Computed values

Crystal, Case, Functional, Remark, Result
H-covered Si(110) surface, "band of the Si-H stretch of SiH bonded to Ge and two Si (one mode per cell) at the reacting site after the step H* + H* → H2(g) (at two bonded surface atoms (Ge-H and Ge-H)), cell area 1.3 nm²", rev-vdW-DF2, not checked against measurements; the product may have lower forms, IR band intensity per simulation cell (electric field along the surface normal) 11 km/mol
amorphous SiO2 with 4.1 OH/nm², "band of the O-H stretch of hydrogen-bonded OH bonded to Si (one mode per cell) at the reacting site before the step O-H* + O-HfCl3* → (O)2HfCl2* + HCl (earlier: HfCl4 binds at O-H and loses Cl as HCl), cell area 1.5 nm²", rev-vdW-DF2, "not checked against measurements; one small patch, and a learned potential made the glass", IR band intensity per simulation cell (electric field along the surface normal) 21 km/mol
β-Si3N4(0001) with surface densities of 6.0 nm⁻² for NH2 and 6.0 nm⁻² for NH, "band of the rock of CH3 bonded to Si (the highest in wavenumber of 4 such; 2 modes per cell) at the reacting site after the step N-H* + SiMe3(NMe2) → N-SiMe2(NMe2)* + CH4, cell area 1.5 nm²", DFT-PBEsol, "not checked against measurements; the product may have lower forms; rough, from few k-points", in-plane IR intensity per cell (x + y) 240 km/mol
"aminated monoclinic HfO2(001), with 3.8 bridging NH2 and 3.8 bridging OH per nm²", "band of the antisymmetric Hf-O stretch of OH bonded to two Hf (mixed with the skeletal bend at Hf bonded to N and six O; 4 modes per cell), cell area 1.1 nm²", DFT-PBEsol, "not checked against measurements; less sure, as it couples to atoms that were held", IR band intensity per simulation cell (electric field along the surface normal) 4.8 km/mol